## tetragonal ordered Mg₀.₂Hg₀.₈Te [I4̄m2]
derived from HSE06, and from the study of doping limits (r²SCAN+rVV10, against HSE06's band edges) results
span between the two doping limits: 1.04 eV

## tetragonal AgMgGaTe₃ [I4̄2d]
derived from HSE06, and from the study of doping limits (r²SCAN, against HSE06's band edges) results
span between the two doping limits: 0.77 eV

## monoclinic Sr₄PI₅ [C2/m]
derived from HSE06, and from the study of doping limits (r²SCAN+rVV10, against HSE06's band edges) results
span between the two doping limits: 2.91 eV

## orthorhombic MgB₂C₂ [Pnnm]
derived from HSE06, and from the study of doping limits (r²SCAN, against HSE06's band edges) results
span between the two doping limits: 1.98 eV

## orthorhombic Cd₂BeO₃ [Cmc2₁]
derived from HSE06, and from the study of doping limits (r²SCAN, against HSE06's band edges) results
span between the two doping limits: 2.77 eV

## chalcopyrite CuGaTe₂ [I4̄2d]
derived from HSE06, and from the study of doping limits (r²SCAN, against HSE06's band edges) results
span between the two doping limits: 1.07 eV

## CdZn3O4 [Pmn21]
derived from HSE06, and from the study of doping limits (r²SCAN, against HSE06's band edges) results
span between the two doping limits: 3.58 eV

## hexagonal CaCuSb [P6₃/mmc]
derived from HSE06, and from the study of doping limits (r²SCAN, against HSE06's band edges) results
span between the two doping limits: 1.40 eV